[transition-state theory on r²SCAN+rVV10 (no better than guessing on published processes)] clean Ru(0001) compared with amorphous HfO2 with an OH density of 6.7 nm⁻², initial uptake of (2,4-dimethylpentadienyl)(ethylcyclopentadienyl)ruthenium with no inhibitor, under 10 Pa of precursor (remark: this method missed its lab check on sticking probabilities; first steps on ideal surfaces, not a film's selectivity; one patch of a glass that a learned potential made; this approach missed its lab check on selectivity; uptake on Ru(0001) may be too high): log10 of the uptake rate on Ru(0001) over that on HfO2 (250 °C) = 6.2, log10 of the uptake rate on Ru(0001) over that on HfO2 (350 °C) = 6.2